a-Si3N4 surface bearing 4.3 NH2 groups and 4.3 NH groups per nm², reaction OctPO3H2 → C8H18O3P* + H* (by O-H scission, opening one of the surface's Si-N bonds; OctPO3H2 = octylphosphonic acid), 2.33 nm² cell by r²SCAN+rVV10 (remark: its edge-sharing tetrahedra may be unusually reactive; one patch of a glass that a learned potential made; the slab has a lower form) -> length of the new H-N bond in the product 1.02 angstrom, length of the new O-Si bond in the product 1.67 angstrom
bare cubic TaN(100), distorted, reaction BuPO3H2 → O2P(OH)Bu* + H* (by O-H scission, with the H going to the surface's N; BuPO3H2 = butylphosphonic acid), 1.54 nm² cell by r²SCAN+rVV10 (remark: a structure isn't fully relaxed; the ideal slab's distortion is peculiar to this cell) -> length of the new H-N bond in the product 1.03 angstrom
clean TiN(100) surface, reaction IiPr → C9H15N2* + H* (by C-H scission, with the H going to the surface's N; IiPr = 1,3-diisopropylimidazol-2-ylidene), 1.16 nm² cell by r²SCAN+rVV10 -> length of the new H-N bond in the product 1.02 angstrom
amorphous SiO2 with 4.1 OH per 100 Å² of surface, reaction O-H* + Mo(NtBu)2(NMe2)2 → O-Mo(NtBu)(NHtBu)(NMe2)2* (Mo(NtBu)2(NMe2)2 = bis(tert-butylimido)bis(dimethylamido)molybdenum), 1.45 nm² cell by r²SCAN+rVV10 (remark: one patch of a glass that a learned potential made; the reference surface relaxed to a lower form; the slab has a lower form) -> length of the new H-N bond in the product 1.02 angstrom, length of the new Mo-O bond in the product 2.34 angstrom